DFT results

| compound | space group | functional | electron effective mass [electron masses] |
|---|---|---|---|
| RbNaTlSb | R3m | r²SCAN+rVV10 | 0.34 |
| La2FePtO6 | P-1 | r²SCAN+U | 1.70 |
| K2SnI2Cl2 | C2/m | r²SCAN+rVV10 | 0.59 |
| Ba2Ag2ZnO2Se2 | I4/mmm | DFT-r2SCAN | 0.18 |
| C10H10Cd2N4O10 | P21/c | r²SCAN+rVV10 | 25.00 |
| C12H10Br2N2Zn | P-1 | r²SCAN+rVV10 | 3.30 |
| Ca3AlN3 | P63/m | DFT-r2SCAN | 0.28 |
| Si2(CN2)N2 | Aea2 | DFT-r2SCAN | 1.10 |
| Rb3GdF6 | C2 | DFT-r2SCAN | 0.57 |
| normal spinel Mg2TiO4 | - | DFT-r2SCAN | 9.40 |
| ZnNiMnF6 | P-31c | r²SCAN+U | 0.49 |
| CuInAl4Se8 | C2 | DFT-r2SCAN | 0.25 |
| KInBr4 | Pnna | r²SCAN+rVV10 | 0.46 |
| K2NpSnO6 | Fm-3m | DFT-r2SCAN | 1.30 |
| YTcO4Br | C2/m | DFT-r2SCAN | 3.60 |
| CoSb2F8 | C2/m | r²SCAN+U+rVV10 | 2.40 |
| Au4Br3Cl | Cmm2 | r²SCAN+rVV10 | 0.79 |
| Rb2CuBr4 | P4/mmm | r²SCAN+rVV10 | 14.00 |
| Li7Fe5O12 | C2 | r²SCAN+U | 7.90 |
| NaLi2AsO4 | Pmn21 | DFT-r2SCAN | 0.54 |
| MgCoMn3O8 | C2/m | r²SCAN+U | 1.30 |
| Zr(HPO3)2 | P-3m1 | r²SCAN+rVV10 | 1.20 |
| Ag2PbSnBr6 | R-3 | r²SCAN+rVV10 | 0.59 |
| RbIn2TaBr8 | P2/m | r²SCAN+rVV10 | 1.50 |
| Ba2AlUO6 | Fm-3m | r²SCAN+U | 4.70 |
| Na3Li3MnI8 | R-3m | r²SCAN+U+rVV10 | 2.40 |
| LiMgRhF6 | P42nm | DFT-r2SCAN | 3.10 |
| CuMgVO4 | Cmcm | DFT-r2SCAN | 5.90 |
| CrGe2F6 | C2/c | r²SCAN+U+rVV10 | 3.00 |
| NaBiCrMoO8 | I-4 | DFT-r2SCAN | 1.60 |
| C16H14N4O2S | P-1 | r²SCAN+rVV10 | 7.50 |
| RbNCl | P21/c | r²SCAN+rVV10 | 14.00 |